First-principles data

| crystal | space group | functional | excess enthalpy over a mechanical mixture of P1 Ag2HgSnS2Se2 and P1 Ag2CdSnS2Se2 [meV per atom] |
|---|---|---|---|
| triclinic Ag6CdHg2Sn3S6Se6 | No. 1 | PBEsol | 0.157 |